First-principles data

AgAs (P6_3/mmc, #194) by PBEsol -> volume per atom 19.4 Å^3/atom